First-principles data

compound; system; method; remark; result
thermal ALD of RuAl on Al-terminated RuAl(100) from [RuCl2(CO)3]2, then Al(CH3CH(CH2)CH3)3; doses: 10 Pa for 2 s then 100 Pa for 10 s, with 5 s purges; a mean-field microkinetic model on rev-vdW-DF2 (worse than guessing on published processes); "this model missed its lab check; growth from the precursor alone may be false; the model has no sink for the precursor's carbon, so any that stays limits growth; unlimited, CVD-like growth from an endless supply of gas, off the film's composition, with solid C favoured; the co-reactant alone keeps depositing its own metal"; "net Al growth per cycle at 400 °C 690000 atoms/nm²; net Ru growth per cycle at 400 °C 0.16 atoms/nm²"
GaN; substitutional Sn on the Ga site paired with a Ga-site vacancy (SnGa–VGa), total spin moment of 2 μB in the 0 charge state and 1 μB in the -1 charge state; DD-r2SCAN; such values missed their lab check; "photoluminescence linewidth at 0 K for recombination of a conduction-band electron with the defect in charge state 0 0.41 eV; emission FWHM at 0 K for hole capture in charge state -1 0.40 eV"